{"formula": "Pt2Si", "sg": "I4/mmm", "case": "(100) surface, 9.9 Å film", "xc": "DFT-PBE", "density of states within about 0.2 eV of the Fermi level [states/eV per atom]": 0.448}
{"formula": "Ti2C (dititanium carbide)", "sg": "Fd-3m", "case": "(001) surface plane, 6.5 Å thick film", "xc": "DFT-PBEsol", "density of states within about 0.2 eV of the Fermi level [states/eV per atom]": 0.789}
{"formula": "IrCu2Al3(010) surface", "sg": "Cmmm", "case": "18.8 Å thick film", "xc": "DFT-PBEsol", "density of states within about 0.2 eV of the Fermi level [states/eV per atom]": 0.319}
{"formula": "rock-salt europium monoxide(110) surface", "case": "3.5 Å thick film", "xc": "DFT-PBEsol", "remark": "doubtful", "density of states within about 0.2 eV of the Fermi level [states/eV per atom]": 1.020, "spin polarisation near the Fermi level [%]": 86.38}
{"formula": "LaFeSi(100) surface", "sg": "P4/nmm", "case": "12.1 Å thick film", "xc": "revPBE", "remark": "doubtful", "density of states within about 0.2 eV of the Fermi level [states/eV per atom]": 1.182}
{"formula": "CoNi2Si6(001) surface", "sg": "Immm", "case": "5.7 Å thick film", "xc": "RPBE", "density of states within about 0.2 eV of the Fermi level [states/eV per atom]": 0.556}
{"formula": "W3Ge2Si4(010) surface", "sg": "C2/m", "case": "6.9 Å thick film", "xc": "PW91", "density of states within about 0.2 eV of the Fermi level [states/eV per atom]": 0.655}
{"formula": "CoFe(010) surface", "sg": "Cmme", "case": "8.1 Å thick film", "xc": "DFT-PBE", "density of states within about 0.2 eV of the Fermi level [states/eV per atom]": 1.102, "spin polarisation near the Fermi level [%]": -70.74, "largest spin moment on one atom [μB]": 2.730}
{"formula": "Fe2PtPd", "sg": "Pmmm", "xc": "DFT-PBE", "density of states within about 0.2 eV of the Fermi level [states/eV per atom]": 0.640, "mean Fermi velocity [10⁵ m/s]": 4.444, "spin polarisation near the Fermi level [%]": -46.59, "largest spin moment on one atom [μB]": 2.887}
{"formula": "VC (vanadium carbide)", "sg": "P-6m2", "case": "(11-20) surface plane, 5.6 Å thick film", "xc": "DFT-r2SCAN", "density of states within about 0.2 eV of the Fermi level [states/eV per atom]": 0.535, "spin polarisation near the Fermi level [%]": 33.29, "largest spin moment on one atom [μB]": 0.678}
{"formula": "α-tungsten(111) surface", "case": "10.0 Å thick film", "xc": "DFT-PBEsol", "density of states within about 0.2 eV of the Fermi level [states/eV per atom]": 0.608}
{"formula": "Heusler LiPd2Ge(110) surface", "sg": "Fm-3m", "case": "6.4 Å thick film", "xc": "DFT-r2SCAN", "density of states within about 0.2 eV of the Fermi level [states/eV per atom]": 0.415}
{"formula": "LaCuAl3", "case": "(100)-oriented film, ≈8 Å thick, Cu → Ni substitution at the outermost Cu sites", "xc": "optB86b-vdW", "density of states within about 0.2 eV of the Fermi level [states/eV per atom]": 0.693}
{"formula": "MoPt2-type VPt2(001) surface", "case": "16.9 Å thick film", "xc": "DFT-PBE", "density of states within about 0.2 eV of the Fermi level [states/eV per atom]": 1.053}
{"formula": "ordered Hf0.5Zr0.5N(11-20) surface", "sg": "P-6m2", "case": "7.9 Å thick film", "xc": "DFT-PBE", "density of states within about 0.2 eV of the Fermi level [states/eV per atom]": 0.541}
{"formula": "TlGaSeTe", "sg": "P-3m1", "xc": "PBE+D3", "density of states within about 0.2 eV of the Fermi level [states/eV per atom]": 0.136}
{"formula": "C54 titanium disilicide(010) surface", "case": "4.1 Å thick film", "xc": "DFT (LDA)", "density of states within about 0.2 eV of the Fermi level [states/eV per atom]": 0.720}
{"formula": "ordered PtGe0.5Si0.5", "case": "(100)-oriented film, about 7 Å thick, orientation given in the ordered crystal's axes, with titanium in place of the outermost germanium", "xc": "DFT-PBE", "density of states within about 0.2 eV of the Fermi level [states/eV per atom]": 0.415}
{"formula": "HfNbCN(11-20) surface", "sg": "R3m", "case": "9.4 Å thick film", "xc": "DFT (LDA)", "remark": "doubtful", "density of states within about 0.2 eV of the Fermi level [states/eV per atom]": 0.289}
{"formula": "D019 Ti3Sn", "sg": "P63/mmc", "case": "(0001) surface, 9.4 Å film", "xc": "DFT-PBEsol", "density of states within about 0.2 eV of the Fermi level [states/eV per atom]": 1.481}
{"formula": "Ta2VC3", "case": "(001) film, about 14 Å thick ({110} on the underlying cubic axes), with Nb for the outermost Ta", "xc": "DFT-PBE", "density of states within about 0.2 eV of the Fermi level [states/eV per atom]": 0.581}
{"formula": "CoPd", "sg": "Fd-3m", "experiment": "CoPd (phase not stated): ordered moment = 2 μB (for Co, neutron diffraction)", "xc": "DFT-PBE", "density of states within about 0.2 eV of the Fermi level [states/eV per atom]": 1.132, "spin polarisation near the Fermi level [%]": -73.27, "largest spin moment on one atom [μB]": 1.982}
{"formula": "W2Mo3", "sg": "C2/m", "case": "(100) surface, 12.9 Å film", "xc": "DFT (LDA)", "density of states within about 0.2 eV of the Fermi level [states/eV per atom]": 0.755}
{"formula": "FeNiB2", "sg": "P21/m", "xc": "DFT-PBE", "density of states within about 0.2 eV of the Fermi level [states/eV per atom]": 0.502}
{"formula": "NbZrCN", "sg": "P4/mmm", "case": "(110) surface, 9.0 Å film", "xc": "DFT-PBE", "density of states within about 0.2 eV of the Fermi level [states/eV per atom]": 0.408}
{"formula": "LaPt2Si2", "sg": "P4/nmm", "case": "(110) surface, 4.3 Å film", "xc": "DFT-PBEsol", "density of states within about 0.2 eV of the Fermi level [states/eV per atom]": 0.717}
{"formula": "Ru2Ir(0001) surface", "sg": "P-3m1", "case": "13.2 Å thick film", "xc": "PW91", "density of states within about 0.2 eV of the Fermi level [states/eV per atom]": 1.162}
{"formula": "ordered Mg0.25Cd0.75(111) surface", "sg": "Pm-3m", "case": "10.3 Å thick film", "xc": "DFT-PBE", "density of states within about 0.2 eV of the Fermi level [states/eV per atom]": 0.447}
{"formula": "NbNiAl2(100) surface", "sg": "I-4m2", "case": "3.8 Å thick film", "xc": "DFT-PBE", "remark": "doubtful", "density of states within about 0.2 eV of the Fermi level [states/eV per atom]": 0.615}
{"formula": "FePt (iron platinum)", "case": "(110)-oriented film, ≈8 Å thick, Fe → Ni substitution at the outermost Fe sites", "xc": "DFT-PBEsol", "density of states within about 0.2 eV of the Fermi level [states/eV per atom]": 0.874, "spin polarisation near the Fermi level [%]": -25.74, "largest spin moment on one atom [μB]": 3.033}
{"formula": "LiAg2Cd(110) surface", "sg": "Fm-3m", "case": "9.1 Å thick film", "xc": "DFT-PBE", "remark": "doubtful", "density of states within about 0.2 eV of the Fermi level [states/eV per atom]": 0.413}
{"formula": "ZrTiNbN3", "sg": "Imm2", "xc": "rev-vdW-DF2", "density of states within about 0.2 eV of the Fermi level [states/eV per atom]": 0.392}